Simulation summary

| crystal | space group | functional | a-axis lattice constant [Å] | ρ [g cm⁻³] | average nearest-neighbour interatomic distance [Å] | smallest first-neighbour distance of aluminum [Å] | distance from aluminum to the furthest atom in its first coordination sphere [Å] |
|---|---|---|---|---|---|---|---|
| GaAl₃N₄ | P4̄3m, No. 215 | GGA-PBEsol | 4.407 | 4.011 | 1.902 | 1.895 | 1.895 |